{"formula": "non-crystalline In–Ga–Zn oxide with [In]:[Ga]:[Zn] = 2:1:3", "case": "Zn atom (neighbours O at 1.85, 1.93 and 1.99 Å; nearest metal Zn at 2.96 Å; 1.96 Å from the defect) at an O vacancy (charge +1; the missing O was bonded to 1 Ga and 2 Zn; nearest metals Ga at 1.7 Å, Zn at 2.0 Å, Zn at 2.1 Å, Zn at 3.0 Å and Ga at 3.5 Å)", "xc": "DFT (r2SCAN)", "remark": "not checked against measurements; a learned potential made the glass; the isotropic part lacks core polarization; this form is never the stable one in HSE06", "isotropic ⁶⁷Zn hyperfine coupling [MHz]": 39.3, "principal ⁶⁷Zn hyperfine value (smallest in size) [MHz]": 34.7, "principal ⁶⁷Zn hyperfine value (middle in size) [MHz]": 36.8, "principal ⁶⁷Zn hyperfine value (largest in size) [MHz]": 46.5}
{"formula": "amorphous Ga-Zn oxide (Ga:Zn = 1:2)", "case": "metal with the most spin at an O vacancy (charge +1)", "xc": "DFT (r2SCAN)", "remark": "not checked against measurements; a learned potential made the glass; the isotropic part lacks core polarization; such forms are almost never the stable ones; some sites may ionize in a larger cell; some sites aren't minima in HSE06", "isotropic ⁶⁷Zn hyperfine coupling (mean over 8 sites where that is Zn) [MHz]": 298, "isotropic ⁶⁷Zn hyperfine coupling (lowest of 8 sites where that is Zn) [MHz]": 184, "isotropic ⁶⁷Zn hyperfine coupling (highest of 8 sites where that is Zn) [MHz]": 544, "scatter (1σ) of the isotropic ⁶⁷Zn hyperfine coupling (over 8 sites where that is Zn) [MHz]": 113}
{"formula": "non-crystalline In–Ga–Zn oxide with [In]:[Ga]:[Zn] = 3:1:2", "case": "Zn atom (neighbours O at 1.94, 2.10, 2.10, 2.11 and 2.19 Å; H at 1.89 Å; nearest metal Zn at 2.84 Å; 1.89 Å from the defect) at interstitial H (charge 0; as H on metal; nearest metals Zn at 1.7 Å, Zn at 1.9 Å, Zn at 2.7 Å, In at 3.0 Å and Zn at 3.1 Å)", "xc": "HSE06 on r²SCAN geometries", "remark": "a learned potential made the glass; the structure isn't a minimum in HSE06; the isotropic part lacks core polarization; this form is never the stable one in HSE06", "isotropic ⁶⁷Zn hyperfine coupling [MHz]": -18.3, "principal ⁶⁷Zn hyperfine value (smallest in size) [MHz]": -9.0, "principal ⁶⁷Zn hyperfine value (middle in size) [MHz]": -21.9, "principal ⁶⁷Zn hyperfine value (largest in size) [MHz]": -23.9}
{"formula": "a-In-Zn-O (cation ratio In:Zn = 1:2)", "case": "Zn atom (neighbours O at 1.89, 1.95 and 1.99 Å; nearest metal Zn at 2.58 Å; 1.8 Å from the defect) with the most spin in its sphere at an O vacancy (charge +1; the missing O was bonded to 3 In and 2 Zn; nearest metals Zn at 1.8 Å, In at 2.2 Å, In at 2.4 Å, Zn at 2.5 Å and In at 2.7 Å)", "xc": "DFT (r2SCAN)", "remark": "not checked against measurements; a learned potential made the glass; it may ionize in a larger cell; the isotropic part lacks core polarization; this form is never the stable one in HSE06", "isotropic ⁶⁷Zn hyperfine coupling [MHz]": 209, "principal ⁶⁷Zn hyperfine value (smallest in size) [MHz]": 200, "principal ⁶⁷Zn hyperfine value (middle in size) [MHz]": 200, "principal ⁶⁷Zn hyperfine value (largest in size) [MHz]": 226}
{"formula": "InGaZnO4 (amorphous)", "case": "Zn atom (neighbours O at 1.92, 2.07, 2.12 and 2.18 Å; H at 1.97 Å; nearest metal Ga at 3.19 Å; 1.97 Å from the defect) at interstitial H (charge 0; as H on metal; nearest metals Zn at 2.0 Å, Ga at 2.5 Å, Zn at 2.6 Å, Ga at 2.8 Å and Ga at 3.2 Å)", "xc": "LAK on r²SCAN geometries", "remark": "a learned potential made the glass; the structure isn't a minimum in HSE06; the isotropic part lacks core polarization; this form is never the stable one in HSE06", "isotropic ⁶⁷Zn hyperfine coupling [MHz]": -9.6, "principal ⁶⁷Zn hyperfine value (smallest in size) [MHz]": -2.8, "principal ⁶⁷Zn hyperfine value (middle in size) [MHz]": -12.1, "principal ⁶⁷Zn hyperfine value (largest in size) [MHz]": -14.1}
{"formula": "a-In-Zn-O (cation ratio In:Zn = 1:3)", "case": "Zn atom (neighbours O at 1.90, 1.95, 2.03 and 2.14 Å; H at 2.02 Å; nearest metal Zn at 2.83 Å; 2.02 Å from the defect) at interstitial H (charge 0; as H on metal; nearest metals Zn at 1.7 Å, Zn at 2.0 Å, Zn at 2.0 Å, Zn at 2.7 Å and Zn at 3.1 Å)", "xc": "DFT (r2SCAN)", "remark": "a learned potential made the glass; the structure isn't a minimum in HSE06; the isotropic part lacks core polarization; this form is never the stable one in HSE06", "isotropic ⁶⁷Zn hyperfine coupling [MHz]": -21.0, "principal ⁶⁷Zn hyperfine value (smallest in size) [MHz]": -18.4, "principal ⁶⁷Zn hyperfine value (middle in size) [MHz]": -19.8, "principal ⁶⁷Zn hyperfine value (largest in size) [MHz]": -24.7}
{"formula": "non-crystalline In–Ga–Zn oxide with [In]:[Ga]:[Zn] = 1:1:2", "case": "Zn atom (neighbours O at 1.87, 1.90 and 1.96 Å; nearest metal In at 2.80 Å; 2.21 Å from the defect) at an O vacancy holding one H (charge 0; as H on metal; the missing O was bonded to 2 Ga and 1 Zn; nearest metals In at 1.9 Å, Zn at 2.2 Å, Ga at 2.7 Å, In at 3.0 Å and Ga at 3.1 Å)", "xc": "DFT (r2SCAN)", "remark": "not checked against measurements; a learned potential made the glass; it may ionize in a larger cell; the isotropic part lacks core polarization; this form is never the stable one in HSE06", "isotropic ⁶⁷Zn hyperfine coupling [MHz]": 54.4, "principal ⁶⁷Zn hyperfine value (smallest in size) [MHz]": 48.6, "principal ⁶⁷Zn hyperfine value (middle in size) [MHz]": 50.3, "principal ⁶⁷Zn hyperfine value (largest in size) [MHz]": 64.2}
{"formula": "non-crystalline In–Ga–Zn oxide with [In]:[Ga]:[Zn] = 1:3:6", "case": "Zn atom (neighbours O at 1.90, 1.92, 1.93 and 1.94 Å; nearest metal Zn at 2.89 Å; 4.36 Å from the defect) at an O vacancy holding two H (charge +1; as two H on metals; the missing O was bonded to 4 Zn; nearest metals Zn at 1.8 Å, Zn at 2.1 Å, Zn at 2.5 Å, Zn at 2.8 Å and Ga at 3.4 Å)", "xc": "DFT (r2SCAN)", "remark": "a learned potential made the glass; the structure isn't a minimum in HSE06; the isotropic part lacks core polarization; this form is never the stable one in HSE06", "isotropic ⁶⁷Zn hyperfine coupling [MHz]": -49.2, "principal ⁶⁷Zn hyperfine value (smallest in size) [MHz]": -36.6, "principal ⁶⁷Zn hyperfine value (middle in size) [MHz]": -43.0, "principal ⁶⁷Zn hyperfine value (largest in size) [MHz]": -68.0}
{"formula": "amorphous In-Ga-Zn oxide (In:Ga:Zn = 10:1:1)", "case": "Zn atom (neighbours O at 2.00, 2.02, 2.03, 2.10 and 2.17 Å; H at 1.83 Å; nearest metal Ga at 2.75 Å; 1.83 Å from the defect) at interstitial H (charge 0; as H on metal; nearest metals Zn at 1.8 Å, In at 2.4 Å, Ga at 2.7 Å, In at 3.0 Å and Ga at 3.1 Å)", "xc": "LAK on r²SCAN geometries", "remark": "a learned potential made the glass; the isotropic part lacks core polarization; this form is never the stable one in HSE06", "isotropic ⁶⁷Zn hyperfine coupling [MHz]": -30.3, "principal ⁶⁷Zn hyperfine value (smallest in size) [MHz]": -15.5, "principal ⁶⁷Zn hyperfine value (middle in size) [MHz]": -35.5, "principal ⁶⁷Zn hyperfine value (largest in size) [MHz]": -40.0}
{"formula": "non-crystalline In–Ga–Zn oxide with [In]:[Ga]:[Zn] = 2:1:1", "case": "Zn atom (neighbours O at 1.89, 1.93, 2.03, 2.13 and 2.34 Å; nearest metal Ga at 2.86 Å; 4.34 Å from the defect) at interstitial H (charge 0; as H on metal; nearest metals Ga at 1.9 Å, Zn at 2.6 Å, Ga at 2.7 Å, Ga at 2.8 Å and In at 2.9 Å)", "xc": "DFT (r2SCAN)", "remark": "a learned potential made the glass; the isotropic part lacks core polarization; this form is never the stable one in HSE06", "isotropic ⁶⁷Zn hyperfine coupling [MHz]": -6.2, "principal ⁶⁷Zn hyperfine value (smallest in size) [MHz]": -5.1, "principal ⁶⁷Zn hyperfine value (middle in size) [MHz]": -5.7, "principal ⁶⁷Zn hyperfine value (largest in size) [MHz]": -7.7}
{"formula": "a-In-Zn-O (cation ratio In:Zn = 1:5)", "case": "Zn atom (neighbours O at 1.96, 2.02, 2.07 and 2.29 Å; H at 1.72 Å; nearest metal Zn at 2.75 Å; 1.72 Å from the defect) at an O vacancy holding two H (charge +1; as two H on metals; the missing O was bonded to 4 Zn; nearest metals Zn at 1.8 Å, Zn at 1.9 Å, Zn at 2.3 Å, Zn at 2.4 Å and Zn at 3.1 Å)", "xc": "LAK on r²SCAN geometries", "remark": "a learned potential made the glass; the structure isn't a minimum in HSE06; the isotropic part lacks core polarization; this form is never the stable one in HSE06", "isotropic ⁶⁷Zn hyperfine coupling [MHz]": -36.6, "principal ⁶⁷Zn hyperfine value (smallest in size) [MHz]": -25.2, "principal ⁶⁷Zn hyperfine value (middle in size) [MHz]": -32.0, "principal ⁶⁷Zn hyperfine value (largest in size) [MHz]": -52.7}
{"formula": "amorphous Ga-Zn oxide (Ga:Zn = 1:5)", "case": "Zn atom (neighbours O at 1.83, 1.91 and 1.96 Å; nearest metal Zn at 2.94 Å; 2.34 Å from the defect) at an O vacancy (charge +1; the missing O was bonded to 5 Zn; nearest metals Zn at 2.2 Å, Zn at 2.2 Å, Zn at 2.3 Å, Zn at 2.4 Å and Zn at 2.7 Å)", "xc": "LAK on r²SCAN geometries", "remark": "not checked against measurements; a learned potential made the glass; it may ionize in a larger cell; the isotropic part lacks core polarization; this form is never the stable one in HSE06", "isotropic ⁶⁷Zn hyperfine coupling [MHz]": 5.5, "principal ⁶⁷Zn hyperfine value (smallest in size) [MHz]": 2.3, "principal ⁶⁷Zn hyperfine value (middle in size) [MHz]": 4.5, "principal ⁶⁷Zn hyperfine value (largest in size) [MHz]": 9.6}
{"formula": "amorphous Ga-Zn oxide (Ga:Zn = 1:1)", "case": "Zn atom (neighbours O at 1.91, 1.96, 1.99 and 2.17 Å; nearest metal Ga at 2.85 Å; 4.55 Å from the defect) at an O vacancy (charge +1; the missing O was bonded to 2 Ga and 1 Zn; nearest metals Ga at 1.8 Å, Zn at 2.5 Å, Ga at 2.7 Å, Zn at 3.6 Å and Ga at 3.7 Å)", "xc": "DFT (r2SCAN)", "remark": "not checked against measurements; a learned potential made the glass; the isotropic part lacks core polarization; this form is never the stable one in HSE06", "isotropic ⁶⁷Zn hyperfine coupling [MHz]": 12.7, "principal ⁶⁷Zn hyperfine value (smallest in size) [MHz]": 12.1, "principal ⁶⁷Zn hyperfine value (middle in size) [MHz]": 12.3, "principal ⁶⁷Zn hyperfine value (largest in size) [MHz]": 13.6}
{"formula": "amorphous In-Ga-Zn oxide (In:Ga:Zn = 2:3:1)", "case": "Zn atom (neighbours O at 1.85, 1.96 and 2.06 Å; nearest metal Zn at 2.57 Å; 1.89 Å from the defect) with the most spin in its sphere at an O vacancy (charge +1; the missing O was bonded to 1 In, 1 Ga and 2 Zn; nearest metals Zn at 1.9 Å, Zn at 1.9 Å, Ga at 2.0 Å, In at 2.4 Å and In at 3.3 Å)", "xc": "DFT (r2SCAN)", "remark": "not checked against measurements; a learned potential made the glass; the structure isn't a minimum in HSE06; the isotropic part lacks core polarization; this form is never the stable one in HSE06", "isotropic ⁶⁷Zn hyperfine coupling [MHz]": 264, "principal ⁶⁷Zn hyperfine value (smallest in size) [MHz]": 251, "principal ⁶⁷Zn hyperfine value (middle in size) [MHz]": 255, "principal ⁶⁷Zn hyperfine value (largest in size) [MHz]": 288}
{"formula": "non-crystalline In–Ga–Zn oxide with [In]:[Ga]:[Zn] = 1:1:4", "case": "Zn atom (neighbours O at 1.90, 2.00, 2.01, 2.10 and 2.49 Å; nearest metal Zn at 2.77 Å; 4.0 Å from the defect) at an O vacancy (charge +1; the missing O was bonded to 2 Ga and 1 Zn; nearest metals Ga at 1.6 Å, Zn at 1.8 Å, Ga at 2.0 Å, Ga at 3.3 Å and Ga at 3.4 Å)", "xc": "LAK on r²SCAN geometries", "remark": "not checked against measurements; a learned potential made the glass; it may ionize in a larger cell; the isotropic part lacks core polarization; this form is never the stable one in HSE06", "isotropic ⁶⁷Zn hyperfine coupling [MHz]": 22.0, "principal ⁶⁷Zn hyperfine value (smallest in size) [MHz]": 21.3, "principal ⁶⁷Zn hyperfine value (middle in size) [MHz]": 21.4, "principal ⁶⁷Zn hyperfine value (largest in size) [MHz]": 23.4}
{"formula": "non-crystalline In–Ga–Zn oxide with [In]:[Ga]:[Zn] = 5:1:3", "case": "Zn atom (neighbours O at 1.94, 2.01, 2.03 and 2.14 Å; nearest metal In at 2.71 Å; 2.43 Å from the defect) at an O vacancy holding one H (charge 0; as H on metal; the missing O was bonded to 2 In, 1 Ga and 1 Zn; nearest metals Ga at 2.0 Å, In at 2.1 Å, In at 2.2 Å, Zn at 2.4 Å and In at 3.4 Å)", "xc": "DFT (r2SCAN)", "remark": "not checked against measurements; a learned potential made the glass; the isotropic part lacks core polarization; this form is never the stable one in HSE06", "isotropic ⁶⁷Zn hyperfine coupling [MHz]": 50.5, "principal ⁶⁷Zn hyperfine value (smallest in size) [MHz]": 41.7, "principal ⁶⁷Zn hyperfine value (middle in size) [MHz]": 43.9, "principal ⁶⁷Zn hyperfine value (largest in size) [MHz]": 65.8}
{"formula": "non-crystalline In–Ga–Zn oxide with [In]:[Ga]:[Zn] = 1:2:1", "case": "Zn atom (neighbours O at 1.94, 1.97, 2.00, 2.17 and 2.35 Å; nearest metal Zn at 2.89 Å; 2.35 Å from the defect) at interstitial H (charge 0; as unbonded H; nearest metals Zn at 2.3 Å, Ga at 2.5 Å, Zn at 2.7 Å, Ga at 2.7 Å and In at 2.7 Å)", "xc": "LAK on r²SCAN geometries", "remark": "a learned potential made the glass; the isotropic part lacks core polarization; this form is never the stable one in HSE06", "isotropic ⁶⁷Zn hyperfine coupling [MHz]": -18.5, "principal ⁶⁷Zn hyperfine value (smallest in size) [MHz]": -17.8, "principal ⁶⁷Zn hyperfine value (middle in size) [MHz]": -18.3, "principal ⁶⁷Zn hyperfine value (largest in size) [MHz]": -19.3}
{"formula": "non-crystalline In–Ga–Zn oxide with [In]:[Ga]:[Zn] = 5:1:6", "case": "Zn atom (neighbours O at 1.90, 1.96, 2.00 and 2.22 Å; nearest metal Zn at 3.02 Å; 2.61 Å from the defect) at interstitial H (charge 0; as H on metal; nearest metals Ga at 1.8 Å, Zn at 2.6 Å, Zn at 2.7 Å, Ga at 2.7 Å and In at 3.1 Å)", "xc": "LAK on r²SCAN geometries", "remark": "a learned potential made the glass; the isotropic part lacks core polarization; this form is never the stable one in HSE06", "isotropic ⁶⁷Zn hyperfine coupling [MHz]": -13.9, "principal ⁶⁷Zn hyperfine value (smallest in size) [MHz]": -13.3, "principal ⁶⁷Zn hyperfine value (middle in size) [MHz]": -13.9, "principal ⁶⁷Zn hyperfine value (largest in size) [MHz]": -14.3}
{"formula": "amorphous In-Zn oxide (In:Zn = 1:1)", "case": "Zn atom (neighbours O at 1.94, 1.99, 2.07 and 2.21 Å; H at 1.78 Å; nearest metal In at 3.05 Å; 1.78 Å from the defect) at interstitial H (charge 0; as H on metal; nearest metals Zn at 1.7 Å, Zn at 1.8 Å, In at 2.4 Å, Zn at 3.2 Å and In at 3.3 Å)", "xc": "HSE06 on r²SCAN geometries", "remark": "a learned potential made the glass; the structure isn't a minimum in HSE06; the isotropic part lacks core polarization; this form is never the stable one in HSE06", "isotropic ⁶⁷Zn hyperfine coupling [MHz]": -55.0, "principal ⁶⁷Zn hyperfine value (smallest in size) [MHz]": -44.9, "principal ⁶⁷Zn hyperfine value (middle in size) [MHz]": -51.4, "principal ⁶⁷Zn hyperfine value (largest in size) [MHz]": -68.6}
{"formula": "a-Ga-Zn-O (cation ratio Ga:Zn = 2:1)", "case": "Zn atom (neighbours O at 1.90, 1.94, 1.99 and 2.03 Å; nearest metal Ga at 3.04 Å; 2.77 Å from the defect) at interstitial H (charge 0; as H on metal; nearest metals Zn at 1.7 Å, Zn at 2.8 Å, Ga at 3.2 Å, Ga at 3.3 Å and Ga at 3.4 Å)", "xc": "LAK on r²SCAN geometries", "remark": "a learned potential made the glass; the isotropic part lacks core polarization; this form is never the stable one in HSE06", "isotropic ⁶⁷Zn hyperfine coupling [MHz]": -11.9, "principal ⁶⁷Zn hyperfine value (smallest in size) [MHz]": -11.3, "principal ⁶⁷Zn hyperfine value (middle in size) [MHz]": -11.6, "principal ⁶⁷Zn hyperfine value (largest in size) [MHz]": -12.8}
{"formula": "amorphous In-Ga-Zn oxide (In:Ga:Zn = 2:1:2)", "case": "Zn atom (neighbours O at 1.93, 1.98 and 1.98 Å; nearest metal Ga at 2.85 Å; 1.85 Å from the defect) with the most spin in its sphere at an O vacancy (charge +1; the missing O was bonded to 1 In, 1 Ga and 1 Zn; nearest metals Zn at 1.8 Å, In at 1.9 Å, Ga at 2.4 Å, Zn at 3.0 Å and In at 3.3 Å)", "xc": "DFT (r2SCAN)", "remark": "not checked against measurements; a learned potential made the glass; the isotropic part lacks core polarization; this form is never the stable one in HSE06", "isotropic ⁶⁷Zn hyperfine coupling [MHz]": 280, "principal ⁶⁷Zn hyperfine value (smallest in size) [MHz]": 269, "principal ⁶⁷Zn hyperfine value (middle in size) [MHz]": 272, "principal ⁶⁷Zn hyperfine value (largest in size) [MHz]": 298}
{"formula": "a-In-Zn-O (cation ratio In:Zn = 2:1)", "case": "Zn atom (neighbours O at 1.93, 2.01, 2.03, 2.11 and 2.38 Å; H at 1.89 Å; nearest metal Zn at 2.76 Å; 1.89 Å from the defect) at interstitial H (charge 0; as H on metal; nearest metals Zn at 1.8 Å, Zn at 1.9 Å, Zn at 2.4 Å, In at 2.6 Å and In at 2.9 Å)", "xc": "DFT (r2SCAN)", "remark": "a learned potential made the glass; the structure isn't a minimum in HSE06; the isotropic part lacks core polarization; this form is never the stable one in HSE06", "isotropic ⁶⁷Zn hyperfine coupling [MHz]": -32.5, "principal ⁶⁷Zn hyperfine value (smallest in size) [MHz]": -22.0, "principal ⁶⁷Zn hyperfine value (middle in size) [MHz]": -31.4, "principal ⁶⁷Zn hyperfine value (largest in size) [MHz]": -44.0}
{"formula": "amorphous In-Ga-Zn oxide (In:Ga:Zn = 1:4:1)", "case": "Zn atom (neighbours O at 1.82, 1.97 and 1.99 Å; nearest metal Zn at 2.78 Å; 2.02 Å from the defect) at an O vacancy (charge +1; the missing O was bonded to 1 Ga and 2 Zn; nearest metals Ga at 1.8 Å, Zn at 2.0 Å, Zn at 2.3 Å, Ga at 3.2 Å and Ga at 3.5 Å)", "xc": "HSE06 on r²SCAN geometries", "remark": "not checked against measurements; a learned potential made the glass; the isotropic part lacks core polarization; this form is never the stable one in HSE06", "isotropic ⁶⁷Zn hyperfine coupling [MHz]": 54.0, "principal ⁶⁷Zn hyperfine value (smallest in size) [MHz]": 48.3, "principal ⁶⁷Zn hyperfine value (middle in size) [MHz]": 52.7, "principal ⁶⁷Zn hyperfine value (largest in size) [MHz]": 60.9}
{"formula": "non-crystalline In–Ga–Zn oxide with [In]:[Ga]:[Zn] = 4:2:3", "case": "Zn atom (neighbours O at 1.87, 1.93 and 1.96 Å; nearest metal Zn at 2.85 Å; 2.19 Å from the defect) at an O vacancy (charge +1; the missing O was bonded to 1 In, 1 Ga and 2 Zn; nearest metals Ga at 1.9 Å, Zn at 2.2 Å, Zn at 2.2 Å, In at 2.9 Å and Ga at 3.2 Å)", "xc": "LAK on r²SCAN geometries", "remark": "not checked against measurements; a learned potential made the glass; the isotropic part lacks core polarization; this form is never the stable one in HSE06", "isotropic ⁶⁷Zn hyperfine coupling [MHz]": 7.0, "principal ⁶⁷Zn hyperfine value (smallest in size) [MHz]": 0.3, "principal ⁶⁷Zn hyperfine value (middle in size) [MHz]": 4.3, "principal ⁶⁷Zn hyperfine value (largest in size) [MHz]": 16.4}